Computed values

r²SCAN+rVV10 predicts that Mo(CO)6 adsorbed on Si0.5Ge0.5(100)-(2×1) slab with one H adsorbed on each atom of the surface dimers (1.22 nm² periodic slab model) (remark: one random arrangement of the alloy) has a d_min(C_molecule–H_surface) of 2.78 Å.

r²SCAN+rVV10 gives tricarbonyl(trimethylenemethane)ruthenium adsorbed on a full inhibitor layer of trimethoxy(propyl)silane (bound by Si(nPr)(OMe)3 + H* → SiC5H13O2* + CH4O; 1.6 per nm²), less one molecule per cell, on amorphous Ta2O5 with 4.7 OH per nm² (1.27 nm² cell) (remark: one patch of a glass that a learned potential made; the slab has a lower form) a d_min(C_molecule–H_surface) of 2.29 Å, a height of the precursor's Ru relative to the undisturbed layer's topmost non-H atom of 2.0 Å and a net Bader charge on the adsorbed molecule of 0.03 e.

r²SCAN+rVV10 predicts that (cyclopentadienyl)tris(dimethylamido)hafnium adsorbed on a full inhibitor layer of butylamine (bound by BuNH2 → C4H11N*; 1.7 per nm²) on amorphous Si3N4 with 4.3 NH2 and 4.3 NH per nm² (1.16 nm² cell) (remark: one patch of a glass that a learned potential made; the slab has a lower form) has a d_min(C_molecule–H_surface) of 2.47 Å, a height of the precursor's Hf relative to the undisturbed layer's topmost non-H atom of 1.0 Å and a net Bader charge on the adsorbed molecule of -0.01 e.

r²SCAN+rVV10 gives 3-hexyne adsorbed on a-SiO2 with an OH site density of 4.1 sites/nm² (1.45 nm² periodic slab model) (remark: one patch of a glass that a learned potential made; the slab has a lower form) a d_min(C_molecule–H_surface) of 2.14 Å and a net Bader charge on the adsorbed molecule of 0.08 e.

r²SCAN+rVV10 predicts that tricarbonyl(trimethylenemethane)ruthenium adsorbed on a full inhibitor layer of 3-hexyne (bound by hexyne + H* → C6H11*; 2.5 per nm²), less one molecule per cell, on amorphous HfO2 with 6.7 OH per nm² (1.19 nm² cell) (remark: one patch of a glass that a learned potential made) has a d_min(C_molecule–H_surface) of 2.38 Å, a height of the precursor's Ru relative to the undisturbed layer's topmost non-H atom of -0.5 Å and a net Bader charge on the adsorbed molecule of 0.00 e.

r²SCAN+rVV10 predicts that 3-hexyne adsorbed on TiN(111), with a full layer of O in the places of the next N, and H on one O in three (0.93 nm² cell) has a d_min(C_molecule–H_surface) of 2.09 Å and a net Bader charge on the adsorbed molecule of 0.05 e.